We ran phonons alone in r²SCAN, at 300 K on Na₃MgP (P4/nmm) (spin-orbit: if heavy) and found that its ρ_ph(300 K) is 12.67 uOhm cm and its r2SCAN electron mean free path at 300 K, including any spin-orbit correction is 26.7 nm.
When L12 Ni₃Pt (Pm3̄m) is calculated with r²SCAN, with independent particles, the extinction coefficient k of the film at 193 nm is 1.57 and the film refractive index at 193 nm is 1.37.
When chalcopyrite AgAlSe₂ (I4̄2d) is calculated with r2SCAN meta-GGA, the formation enthalpy is -0.74 eV/atom.
We ran r2SCAN meta-GGA on YNi₂Cu₂Zn (Cmmm) and found that its formation enthalpy is -0.30 eV/atom.
When Li₂MgB₄ (R3̄m) (spin-orbit: if heavy) is calculated with linear response in r²SCAN, the EPC constant λ is 0.58.
When Hf8Ti3Ta5Al12 (P6mm) is calculated with r2SCAN meta-GGA, the calculated density is 9.42 g/cm³.
When Sn₃As₂ (R3̄m) is calculated with r2SCAN meta-GGA, the intrinsic resistivity at 300 K is 26.5 uOhm cm.
When PdScTe (F4̄3m) is calculated with r2SCAN meta-GGA, the net magnetization is 0.00 μ_B/atom.